formula  space group  case  method  remark  formation energy [eV]
Zn2Hg2OF6  Fd-3m, no. 227  neutral F vacancy (V(F)), 44-atom supercell, elemental reference states  PBEsol  -  3.03
Ag2Au10La  P-1, no. 2  neutral H in an interstitial position (H(i)), 26-atom supercell, elemental reference states  r2SCAN+SOC  doubtful: it includes the strain energy of another functional's geometry  0.67
VGe2  I4/mmm  neutral O interstitial, 27-atom cell, V-rich  r²SCAN  -  2.00
ScHf4In5  P4/mmm  neutral Hf-on-Sc antisite, 40-atom cell, from the pure elements  r²SCAN  -  0.70
Sb3AsS6  -  neutral As vacancy in a sheet, 40-atom cell, from the pure elements  rev-vdW-DF2  doubtful: it includes the strain energy of another functional's geometry  1.82
Nb2Ti3Ge3  P63/mcm, no. 193  neutral Ge vacancy (V(Ge)), 32-atom supercell, elemental reference states  PET-MAD-S 1.6 (machine-learned potential)  -  3.58
Cu3Co3S8  R-3m, no. 166  neutral Cu-on-Co antisite (Cu(Co)), 28-atom supercell, elemental reference states  PBEsol  -  1.63
CuInS2 (copper indium sulfide)  R3m, no. 160  neutral S vacancy (V(S)) (next to 3 Cu and 1 In), 28-atom supercell, elemental reference states  LDA  doubtful: it includes the strain energy of another functional's geometry  1.59
MgAg2Cu  I-4m2  neutral Ag-on-Mg antisite, 36-atom cell, from the pure elements  PBEsol  -  0.69
TiMo6Co  C2/m  neutral Mo vacancy (next to 3 Co, 10 Mo and 1 Ti), 24-atom cell, from the pure elements  PBEsol  -  2.51
Co2PtPdGe2  P4mm, no. 99  neutral Co-on-Pd antisite (Co(Pd)), 24-atom supercell, elemental reference states  HSE06  doubtful: it includes the strain energy of another functional's geometry  0.34
Ag5Pt7  C2/m, no. 12  neutral Ag vacancy (V(Ag)) (site 3 of 3), Ag-rich environment, 36 atoms per supercell  HSE06  doubtful: it includes the strain energy of another functional's geometry  0.98